Calculated properties

[r2SCAN meta-GGA] Ta2FeB2 [Cmmm, no. 65]: Fermi-level density of states g(E_F) in the presence of SOC = 0.20 per eV per atom, cohesive energy including spin-orbit coupling = 7.08 eV atom⁻¹
[r2SCAN meta-GGA] ZrTiMoPt [F-43m, no. 216]: Fermi-level density of states g(E_F) in the presence of SOC = 0.39 per eV per atom
[r2SCAN meta-GGA] Pt2AgAu9 [P4/mmm, no. 123]: Fermi-level density of states g(E_F) in the presence of SOC = 0.39 per eV per atom
[r2SCAN meta-GGA] NbFe4Ir [F-43m, no. 216]: Fermi-level density of states g(E_F) in the presence of SOC = 0.98 per eV per atom, cohesive energy including spin-orbit coupling = 5.33 eV atom⁻¹
[r2SCAN meta-GGA] Rh4PdPt3 [C2/m, no. 12]: Fermi-level density of states g(E_F) in the presence of SOC = 1.65 per eV per atom
[r2SCAN meta-GGA] CuSbOTe [Pbcm, no. 57]: Fermi-level density of states g(E_F) in the presence of SOC = 0.05 per eV per atom
[r²SCAN+rVV10] Cs2PIBr6 [Fm-3m, no. 225]: Fermi-level density of states g(E_F) in the presence of SOC = 0.05 per eV per atom
[r2SCAN meta-GGA] Au4ZnSn [P2/m]: Fermi-level density of states g(E_F) in the presence of SOC = 0.29 per eV per atom
[r2SCAN meta-GGA] CaMn4Sb12 [Im-3]: Fermi-level density of states g(E_F) in the presence of SOC = 0.42 per eV per atom
[r2SCAN meta-GGA] Y2CoIrAl [Imm2, no. 44]: Fermi-level density of states g(E_F) in the presence of SOC = 0.60 per eV per atom, cohesive energy including spin-orbit coupling = 5.18 eV atom⁻¹
[r2SCAN meta-GGA] MgAu3In [P21/m, no. 11]: Fermi-level density of states g(E_F) in the presence of SOC = 0.30 per eV per atom
[r2SCAN meta-GGA] Rb2InAt6O18 [R-3, no. 148]: Fermi-level density of states g(E_F) in the presence of SOC = 0.33 per eV per atom